Calculated properties

Mg$_{3}$HgCl$_{8}$ (R-3m) / r2SCAN+rVV10 shifted to the HSE06 gap / refractive index at 589 nm (across c): 1.83 / refractive index at 589 nm (along c): 1.78
SnGe$_{3}$ (P-4m2) / r²SCAN / electrons per atom (filled shells, Ge 4p): 2.7 / band centre from the Fermi level (filled shells, Ge 4p): -3.61 eV
LaIrGe (P213), 193Ir Mössbauer spectrum / r²SCAN / isomer shift against Ir metal (Ir): 1.22 mm/s
C$_{15}$H$_{12}$FN$_{3}$O$_{2}$ (P-1) / r2SCAN+rVV10 / electrons per atom (filled shells, C 2p): 2.6 / band centre from the valence band top (filled shells, C 2p): -5.19 eV / electrons per atom (filled shells, H 1s): 0.6 / band centre from the valence band top (filled shells, H 1s): -5.76 eV / electrons per atom (filled shells, O 2p): 4.4 / band centre from the valence band top (filled shells, O 2p): -3.97 eV
Zr$_{2}$BiS (R3m) / r²SCAN / interband ε2 (3 eV): 15 / interband ε2 (5 eV): 7.5
MgGa (P4/mmm) / r²SCAN / colour CIELAB (L*): 88 / colour CIELAB (a*): 8 / colour CIELAB (b*): -3 / colour CIELAB (C*): 8
SrAgZn3 (Cmcm) / r²SCAN / unscreened plasma energy of free electrons: 4.56 eV / least unscreened plasma energy over polarisations: 3.70 eV / lowest plasmon: 10.22 eV / plasmonic quality −ε1/ε2 at 633 nm: 1.4 / sunlight absorbed by an opaque piece: 24 % / daylight through a 10 nm film: 32 %
Sc$_{3}$TiAl$_{8}$ (R3m) / r²SCAN / states at the Fermi level per eV per atom of its element (Sc 3d): 0.74 / states at the Fermi level per eV per atom of its element (Ti 3d): 1.12 / states at the Fermi level per eV per atom of its element (Al 3p): 0.13
NiAs2O4 (P42/mbc) / r2SCAN+U / shear modulus: 30.7 GPa / Young's modulus: 80.6 GPa / Poisson ratio: 0.31 / density: 4.70 g/cm³ / hydrostatic bulk modulus: 71.7 GPa / universal anisotropy index: 3.5
YbPt$_{2}$Si$_{2}$ (I4/mmm) / r²SCAN (remark: elastically unstable) / elastic constant (C11): 188 GPa / elastic constant (C12): 66.6 GPa / elastic constant (C13): 128 GPa / elastic constant (C33): 244 GPa / elastic constant (C44): 65.8 GPa / elastic constant (C66): -28.1 GPa
Ba2Cr2OSe2F2 (I4/mmm) / r²SCAN / field gradient Vzz (Ba): -1.22 ×10²¹ V/m² / field gradient's asymmetry (Ba): 0.00 / quadrupole coupling size (Ba): 6.94 MHz / highest NQR line (Ba): 3.47 MHz / field gradient Vzz (Cr): 6.06 ×10²¹ V/m² / field gradient's asymmetry (Cr): 0.13
Ti$_{4}$C$_{2}$AsTe (P-6m2) / r²SCAN / plasma frequency: 3.24 eV / rms Fermi velocity: 3.65 ×10⁵ m/s / resistivity times mean free path: 17.8 ×10⁻¹⁶ Ω m² / lowest plasma frequency: 2.43 eV / highest plasma frequency: 3.58 eV / resistivity times mean free path along best axis: 14.5 ×10⁻¹⁶ Ω m²
HfZrC (P3m1) / r²SCAN (remark: metallic, and in good metals electrons carry most of the heat) / electronic thermal conductivity by Wiedemann Franz at 300 K: 29 W/(m K) / bulk over shear modulus: 2.31 / longitudinal sound speed: 4.82 km/s / transverse sound speed: 2.53 km/s / mean sound speed: 2.83 km/s / Debye temperature: 328 K / minimum lattice thermal conductivity: 0.83 W/(m K)
ZrAu$_{4}$In (Cmmm) / r²SCAN / plasma frequency: 4.04 eV / rms Fermi velocity: 8.12 ×10⁵ m/s / resistivity times mean free path: 26.4 ×10⁻¹⁶ Ω m² / lowest plasma frequency: 3.43 eV / highest plasma frequency: 4.42 eV / resistivity times mean free path along best axis: 23.9 ×10⁻¹⁶ Ω m²
Sr$_{3}$IrCu (Pmmn) / r²SCAN / absorption of a small sphere in water (400 to 700 nm): 21 μm²/μm³ / absorption of a small sphere in water (700 to 1350 nm): 8.8 μm²/μm³
La$_{5}$Zn$_{2}$Al (I4/mcm) / r²SCAN / magnetic moment: 0.04 μB per atom